Simulation summary

transition-state theory on HSE06-D3(BJ)//r²SCAN+rVV10 predicts that (cyclopentadienyl)tris(dimethylamido)hafnium adsorbed on a full inhibitor layer of 2,2,6,6-tetramethyl-3,5-heptanedione (enol) (bound by Hthd + OH* → C11H19O2* + H2O; 1.7 per nm²), less one molecule per cell, on amorphous HfO2 with 6.7 OH per nm² (1.19 nm² cell) (remark: not checked against measurements; one patch of a glass that a learned potential made; with estimated vibrations) has an Arrhenius activation energy of molecular desorption at 250 °C of 1.23 eV, a log10 k_des (k_des in s⁻¹) for desorption of the intact molecule at 150 °C of 4.4, a log10 k_des (k_des in s⁻¹) for desorption of the intact molecule at 250 °C of 7.3 and a log10 k_des (k_des in s⁻¹) for desorption of the intact molecule at 350 °C of 9.2.
RPBE//r²SCAN+rVV10 gives the etch step F2(g) → F (on a further Ge) + F (on a further Si), with the surface's Ge-Si parted (the first reaction of F2 near the Si-Ge back bond of (*Ge)SiF3; once the site has reacted with 2 F2) on Si0.5Ge0.5(100)-(2×1) with one F per dimer atom (at a site where one Ge atom starts bonded to Si at 2.36, Ge at 2.43, Ge at 2.44, Ge at 2.45 Å, 1.22 nm² cell) (remark: r2SCAN+rVV10 missed its lab check on barriers; another bond may react more easily; one random arrangement of the alloy; the saddle may be that of another motion) an intrinsic barrier from the adsorbed state of 0.19 eV, a transition-state energy relative to the separated reactants of 0.31 eV, a reverse activation barrier, Ea,rev of 6.68 eV and an overall activation energy, taken as the largest climb from any state to a later one of 0.31 eV.
r²SCAN-D4/SMD//B3LYP-D4 predicts that aqueous Si-N acid hydrolysis of Si(NH2)3-NHSi(OH)3 (SiN cluster model) with H3O⁺ (3 additional explicit water molecules, 1 M etchant, associative mechanism) (remark: this method missed its lab check; the change with temperature is unreliable; probably overstates the barrier, as another protonated group would leave first; ωB97M-V's Si-N barriers are far below those from measured etch rates) has a log10 of the pseudo-first-order Eyring rate constant per bond in s⁻¹ at 80 °C and 1 mol/L etchant of 4.7 and a log10 of the pseudo-first-order Eyring rate constant per bond in s⁻¹ at 160 °C and 1 mol/L etchant of 6.1.
transition-state theory on HSE06-D3(BJ)//r²SCAN+rVV10 predicts that tricarbonyl(trimethylenemethane)ruthenium adsorbed on a full inhibitor layer of (dimethylamino)dimethyl(3,3,3-trifluoropropyl)silane (bound by SiMe2(C2H4CF3)(NMe2) + H* → SiC5H10F3* + C2H7N; 0.7 per nm²) on amorphous SiO2 with a methylated surface, used as a model of SiOCH, having 2.8 Si-CH3 and 1.4 OH per square nanometer (1.45 nm² slab cell, gas phase at 10 Pa) (remark: not checked against measurements; one patch of a glass that a learned potential made; the slab may have a lower form; with estimated vibrations) has a log10 of the equilibrium site occupancy (fraction of sites) by the intact molecule at 250 °C, neglecting reactions of -8.4.
r²SCAN gives zinc impurity at the Σ5 (210)[001] symmetric tilt boundary in fcc iridium (replacing Ir, 1.21 solute atoms per nm²) a closest Zn-Ir approach of 2.41 angstrom, a Bader charge on the zinc solute of 0.61 e and a change in grain boundary normal expansion with respect to the clean boundary of -0.03 angstrom.
ωB97M-V/SMD//B3LYP-D4 gives the breaking of the Si-N bond in a cluster model of SiCN, Si(OH)3-NHCH3, on reaction with H3PO4 in the aqueous phase (3 additional explicit water molecules, 1 M etchant, associative mechanism) (remark: this method missed its lab check; the change with temperature is unreliable; ωB97M-V's Si-N barriers are far below those from measured etch rates) a Gibbs free energy of activation ΔG‡ at 80 °C for the greatest climb from the reactants or any previously reached minimum of 29.1 kJ mol⁻¹, a log10 of the pseudo-first-order Eyring rate constant per bond in s⁻¹ at 80 °C and 1 mol/L etchant of 8.6, a Gibbs free energy of activation ΔG‡ at 160 °C for the greatest climb from the reactants or any previously reached minimum of 28.6 kJ mol⁻¹ and a log10 of the pseudo-first-order Eyring rate constant per bond in s⁻¹ at 160 °C and 1 mol/L etchant of 9.5.
r²SCAN on r²SCAN+rVV10 geometries gives a Zn atom (bonded to 2 C, and to N of the surface) of intact adsorbed ZnEt2 on β-Si3N4(0001) slab terminated by 6.0 NH2 and 6.0 NH per square nanometer of surface (at a coverage of 0.67/nm²) a ground-state Bader charge of Zn of 0.82 e, a Bader charge on Zn in the core-hole state, including the charge of the hole of 1.37 e and a screening electrons gained by the adsorbate with the core hole (Bader count, which overstates charge transfer) of 0.13.
r²SCAN gives a regular O atom near the interface of amorphous HfO2 on amorphous In2O3 (6.5 Å into the amorphous In2O3 from interface 1, total charge +1, reaction: O-H → H on another O, sought towards the channel's middle) (remark: one path at one site in one model; may include a change elsewhere in the stack; the reactants have a lower arrangement; not checked against measurements) an Ea,fwd of 0.50 eV.
r²SCAN predicts that an O atom (bonded to 1 In, 2 Ga and 1 Zn; 3.34 Å from the defect) at interstitial H (charge -1; as a hydroxyl; nearest metals Ga at 2.4 Å, In at 2.4 Å, Zn at 2.5 Å, Zn at 2.7 Å and In at 3.1 Å) in amorphous In-Ga-Zn oxide (In:Ga:Zn = 2:2:1) (remark: such values missed their lab check; a learned potential made the glass; metals trap two of the electrons, and in HSE06 such forms are almost never as stable as charge +1; includes a lasting rearrangement of the glass) has an electric quadrupole coupling constant C_Q of the O-17 nucleus of -2.64 MHz and an asymmetry parameter of the nuclear quadrupole interaction of 0.40.
RPBE predicts that the Σ3 (112)[1-10] symmetric tilt grain boundary in rock-salt TaC (remark: not checked against measurements) has a GBE (grain boundary energy) of 2.005 J/m².
DD-PBE0 predicts that an O vacancy holding two H in amorphous In-Ga-Zn oxide (In:Ga:Zn = 1:1:4) (remark: a learned potential made the glass; not checked against measurements) has a transition energy E(+2/0), standard deviation over sites of 0.21 eV and a standard deviation of the (+2/0) charge transition level over sites, after any downhill hop in each charge state of 0.22 eV.
rev-vdW-DF2//r²SCAN+rVV10 gives the reaction Hf(NMe2)4 → Hf(NMe2)3* + NMe2* (Hf(NMe2)4 = tetrakis(dimethylamido)hafnium) on bare Mo(110) (1.12 nm² cell) (remark: r2SCAN+rVV10 missed its lab check on barriers; a higher saddle may lie on the way) a transition-state energy relative to the adsorbed state of 0.50 eV and a transition-state energy relative to the separated reactants of -2.74 eV.
transition-state theory on r²SCAN+rVV10 predicts that the reaction C6H9* + H2 → hexyne + H* at a full inhibitor layer of 3-hexyne (bound by hexyne → C6H9* + ½ H2; 2.7 per nm²) on bare Cu(111) (1.48 nm² cell, gas at 10 Pa) (remark: this method missed its lab check on layers' densities and losses; a higher saddle may lie on the way; the loss may only thin the layer) has a base-10 logarithm of the per-site net rate in s⁻¹ at 150 °C, assuming no competing reactions of -3.0, a base-10 logarithm of the per-site net rate in s⁻¹ at 250 °C, assuming no competing reactions of -1.8, a base-10 logarithm of the per-site net rate in s⁻¹ at 350 °C, assuming no competing reactions of -1.0 and a base-10 logarithm of the per-site net rate in s⁻¹ at 450 °C, assuming no competing reactions of -0.4.
B3LYP-D4/C-PCM with no outer waters predicts that the [Al(OH)4]⁻ anion in water (tetrahedral, S = 0) has a highest harmonic vibrational frequency of 3846 cm⁻¹.
HSE gives a C atom (bonded to 1 F at 1.39 Å and 3 C at 1.63 Å; bonded to the added F; 0.9 Å into the 4H-SiC from the interface at the Si face (0001) of 4H-SiC) at a C dangling bond (backed by three C, a C on a Si site of the top layer) with added F (charge 0; 0.2 Å into the 4H-SiC from the interface at the Si face (0001) of 4H-SiC) in a stack of 4H-SiC/SiO2 heterostructure formed on the polar faces (model no. 4) (remark: one small model of the interface) a ground-state C partial charge from intrinsic atomic orbitals of 0.36 e.
optB88-vdW//rev-vdW-DF2 predicts that the reaction AlI* + H* → Al* + HI* on Al-terminated γ-TiAl(110) (remark: this method puts whole depositions too far uphill) has a reaction energy relative to isolated adsorbed species, without coadsorbate interactions of 2.49 eV.
HSE06 on r²SCAN+rVV10 geometries predicts that zinc blende AlN with Ca on 16.7% of the cation sites and Ta on 8.33% of the cation sites (stress-free, one quasi-random Al36Ca8Ta4N48 cell) (remark: not checked against measurements) has a relative energy with respect to the wurtzite phase of 121.0 meV per formula unit.
rev-vdW-DF2//PBE0-D3(BJ) predicts that the gas-phase reaction Al(N(CH3)2)2(dmap) → AlH(N(CH3)2)(dmap) + CH3NCH2 (dmap: 1-dimethylamino-2-propoxide) (remark: not checked against measurements) has a ΔH_rxn at 298 K of 148.8 kJ mol⁻¹.
r²SCAN predicts that wurtzite GaN with Zn on 4.17% of the cation sites and Si on 4.17% of the cation sites (stress-free, one quasi-random Ga44Zn2Si2N48 cell) (remark: not checked against measurements) has an electromechanical coupling factor kt² of 1.4 %.
RPBE//r²SCAN+rVV10 gives the reaction SiHCl3(g) → SiCl3* + H* (dissociative adsorption) at neighbouring atoms of two dimers in one row (bare Si and bare Si) on 2×1-reconstructed clean Si(001) (surface supercell of 2.36 nm²) (remark: not checked against measurements; the path was followed in a higher electronic state) an E(product) − E(separated reactants) of -1.30 eV.
RPBE//rev-vdW-DF2 predicts that the reaction TiCp(NH)Cl* → TiCpCl* + NH* on N/Ti-terminated TiN(100) has a forward barrier Ea,fwd, referenced to the adsorbed reactant of 2.44 eV.
r²SCAN+rVV10 predicts that Ca-doped anatase TiO2 with 1 Ca substituting for Ti and 1 oxygen vacancy per 16 formula units (lowest in energy of the configurations tested, no applied stress, space group Pm) (remark: not checked against measurements; functionals give different space groups) has an ECN of Ca of 5.4, a Δr_max(Ca) from the ideal site of 0.07 angstrom and a Δr_max(O) from the ideal site of 0.59 angstrom.
harmonic transition-state theory on rev-vdW-DF2 gives the reaction Al(acac)* → Al* + acac* on Al/Ni-terminated NiAl(110) (acac: acetylacetonate) (remark: this method missed its lab check on barriers) a 200 °C forward rate constant, log10(k/s⁻¹) of -4.6, a 300 °C forward rate constant, log10(k/s⁻¹) of -1.5, a 400 °C forward rate constant, log10(k/s⁻¹) of 0.7 and a log₁₀(k_−1/s⁻¹), reverse step, per site with θ = 1 for each reacting adsorbate, T = 300 °C of 11.1.
r²SCAN ΔSCF gives an O atom (neighbours In at 2.05 Å (which has 5 O), In at 2.06 Å (4 O), In at 2.17 Å (5 O); 3.0 Å from the defect) at an O vacancy (charge +2; the missing O was bonded to 2 In, 1 Ga and 1 Zn; nearest metals In at 2.4 Å, In at 2.5 Å, Zn at 2.5 Å, Ga at 2.9 Å and Ga at 3.4 Å) in InGaZnO4 (amorphous, quench rate = 3 K/ps) (remark: not checked against measurements; a learned potential made the glass; without the cell's charged background, about 0.2 eV higher per unit of positive charge) an O 1s core-level shift (CLS) from the mean O binding energy in the pristine film of 0.12 eV.